DFT results

At the transition-state theory on rev-vdW-DF2//r2SCAN+rVV10 level, methoxo(methyl)bis(methylcyclopentadienyl)hafnium adsorbed on bare cubic TaN(100), distorted (1.54 nm² cell, gas at 10 Pa) (remark: not checked against measurements; a structure isn't fully relaxed; its electronic state is in doubt; the ideal slab's distortion is peculiar to this cell) shows a log10 of the equilibrium fractional coverage by the intact molecule at 250 °C, ignoring reactions of -1.0.